DFT results

formula & space group & system & method & remark & weakest principal silicon-29 hyperfine coupling [MHz] & intermediate-magnitude principal value of the ²⁹Si hyperfine tensor [MHz] & ²⁹Si HF tensor principal value A$_{ii}$ (largest in magnitude) [MHz] \\
\hline
4H-SiC & P63mc & Mg on Si's site next to P on C's site, 4H polytype, charge +2, spin 3/2, on the quasi-cubic site of C and the quasi-cubic site of Si, about C3v symmetry, nucleus: Si with 4 C at 1.85 to 1.88 Å, 1.85 Å from the atom with the most spin, mean of 6 alike & HSE06 hybrid DFT & the isotropic part lacks core polarization & 10.1 & 10.5 & 10.8 \\